When NaAgI2 (No. 166) is calculated with r2SCAN, the V/N is 41.9 Å³ per atom.

We ran r²SCAN+rVV10 on Rb2CuVCl6 (No. 12) and found that its V/N is 24.4 Å³ per atom.